First-principles data

HSE06 hybrid DFT gives hexagonal Cs₃Cr₂Br₉ (space group P6₃/mmc) a computed least direct gap of 3.14 eV.